DFT results

According to DFT-PBEsol, PtRhNiAl3 [I4/mmm] (remark: doubtful: the cell and its end members may not have kept one structure) has a Rh2NiAl3–Pt2NiAl3 mixing energy (P4/mmm endmembers as reference) of -5.026 meV/atom.